DFT results

Calculations on the (110) surface of TiTaRu2 (P4/mmm) (6.6 Å film) with DFT (PBE) yield a density of states within about 0.2 eV of the Fermi energy of 0.782 states/eV per atom. Calculations on the (100) surface of HfTa2O6 (I4/mmm) (3.5 Å film) with DFT (PBEsol) yield a density of states within about 0.2 eV of the Fermi energy of 0.191 states/eV per atom. Calculations on a (001)-oriented film of RuPt₄ (≈14-Å-thick layer, film plane {110} in the underlying cubic frame, outermost Pt exchanged for Pd) with DFT (PBEsol) yield a density of states within about 0.2 eV of the Fermi energy of 1.134 states/eV per atom. Calculations on Cu with DFT (PBEsol) yield a density of states within about 0.2 eV of the Fermi energy of 0.299 states/eV per atom and a mean carrier speed at the Fermi energy of 10.85 10⁵ m/s. Calculations on the (110) surface of CsCl-type LiAg (Pm-3m) (17.6 Å film) with DFT (PBEsol) (remark: doubtful) yield a density of states within about 0.2 eV of the Fermi energy of 0.331 states/eV per atom. Calculations on a (010)-oriented film of FeB (≈7-Å-thick layer) with DFT (PBE) yield a density of states within about 0.2 eV of the Fermi energy of 0.917 states/eV per atom and a maximum spin magnetic moment on a single atom of 1.598 μ_B. Calculations on the (001) surface of γ-TiCu (P4/nmm) (11.7 Å film) with DFT (PBEsol) yield a density of states within about 0.2 eV of the Fermi energy of 1.091 states/eV per atom. Calculations on the (11-20) surface plane of Ti₂GaAs₃ (P-6m2) (3.6 Å thick film) with DFT (PBE) yield a density of states within about 0.2 eV of the Fermi energy of 1.033 states/eV per atom. Calculations on CuSnO₂ (P4mm) with PBE+D3(BJ) yield a density of states within about 0.2 eV of the Fermi energy of 0.387 states/eV per atom and a mean carrier speed at the Fermi energy of 3.529 10⁵ m/s. Calculations on ZrSe₃ (P2₁/m) with DFT (PBE) yield a density of states within about 0.2 eV of the Fermi energy of 0.101 states/eV per atom. Calculations on a (100) film of IrRh5 (about 13 Å thick ({111} on the underlying cubic axes)) with DFT-LDA yield a density of states within about 0.2 eV of the Fermi energy of 1.425 states/eV per atom. With DFT (PBE), we obtain for TaRu₂Al (P4/mmm) a density of states within about 0.2 eV of the Fermi energy of 0.226 states/eV per atom and a mean carrier speed at the Fermi energy of 4.905 10⁵ m/s.